Simulation summary

intermetallic Au2InGa2 (P63/mmc, hexagonal) / r2SCAN meta-GGA / energy below which phonons contribute half of the electrical resistivity at 77 K 7.3 meV
ordered W0.5Mo0.5 (Cmmm, orthorhombic) / r2SCAN meta-GGA / energy below which phonons contribute half of the electrical resistivity at 77 K 20 meV
intermetallic CaIn (I4/mmm, tetragonal) / r2SCAN meta-GGA / energy below which phonons contribute half of the electrical resistivity at 77 K 9.1 meV
Ba4PtGa3 (Pmm2) / r2SCAN meta-GGA / energy below which phonons contribute half of the electrical resistivity at 77 K 5.7 meV